First-principles data

NdBiSbO4Br [I4/mmm], on the lattice of NdBiSbO4I / v2-sregTM / largest atomic spin magnetic moment 2.765 μ_B
C10H24P2O4 [C2/m], -2% uniaxial strain along [001] / RS-DDH / calculated band gap 6.9 eV
Mg1 Pb5 Se6 [R32, no. 155] / r2SCAN / unit cell dimension a 8.794 Å / unit-cell edge length c 18.31 Å / crystallographic density D_x 6.231 g cm⁻³ / mean nearest-neighbour distance 2.864 Å
Pd2 Si1 [P63/mmc, no. 194] / SevenNet-l3i5 (machine-learned potential) (remark: without LO-TO splitting) / highest-frequency Γ mode without LO–TO splitting 330 cm-1